DFT results

YZrZn4 in Pmmm by DFT-r2SCAN → average net Bader charge per Y atom 1.60 e, average net Bader charge per Zr atom 1.38 e, average net Bader charge per Zn atom -0.74 e
Ti7Rh4Ir2B8 in Pm by DFT-r2SCAN → average net Bader charge per Ti atom 1.56 e, average net Bader charge per Rh atom -0.75 e, average net Bader charge per Ir atom -1.03 e, average net Bader charge per B atom -0.73 e